{"compound": "trigonal SnGeSi", "space_group": "P3m1", "method": "HSEsol", "remark": "doubtful: the step to a band edge, which was taken from another method's bands, may not hold here", "calculated band gap [eV]": 0.00}
{"compound": "NiSb", "space_group": "Fm-3m", "method": "AM05", "density of states within about 0.2 eV of the Fermi level [states/eV per atom]": 0.662, "mean Fermi velocity [10⁵ m/s]": 8.554}
{"compound": "cubic ordered Mg₀.₇₅Zn₀.₂₅Se", "space_group": "P4̄3m", "method": "PET-OMat-S (machine-learned potential)", "remark": "without LO-TO splitting", "top optical phonon [cm⁻¹]": 298}
{"compound": "NbMoN2", "space_group": "P-6m2", "method": "DFT (PBEsol)", "density of states within about 0.2 eV of the Fermi level [states/eV per atom]": 0.438, "mean Fermi velocity [10⁵ m/s]": 4.978}
{"compound": "Ta3Mo2CrN6", "space_group": "P3m1", "method": "DFT (PBEsol)", "volume [Å³ per atom]": 9.9}
{"compound": "rutile SnO₂", "space_group": "P4₂/mnm", "method": "DFT (PBEsol)", "lowest optical phonon at the zone centre (negative if imaginary) [cm⁻¹]": 103.6}
{"compound": "rhombohedral KNbS₃", "space_group": "R3m", "method": "MACE-MPA-0 (machine-learned potential)", "volume [Å³ per atom]": 24.3}
{"compound": "monoclinic ordered W₀.₅Mo₀.₅S₀.₇₅Te₁.₂₅", "space_group": "Pm", "system": "ε_biax = -1.2% in the (001) plane", "method": "rev-vdW-DF2", "energy relative to the unstrained cell [meV/atom]": 4.162, "mean in-plane stress, positive in tension [GPa]": -2.422}